Calculated properties

Formula, System, Method, Remark, "N vibrational frequency (lowest of three modes, frozen lattice) [1/cm]", "N vibrational frequency (second highest of three modes, frozen lattice) [1/cm]", Frozen-host frequency of the hardest of the three vibrational modes of the nitrogen atom [1/cm]
adsorbed N atom on the Rh(111) surface, "N coverage 10.6 atoms/nm² (6 per cell), most weakly bound adatom at its most stable site, the rest staying adsorbed", rev-vdW-DF2, "metastable, as a structure with two adatoms bonded lies lower", 456, 507, 549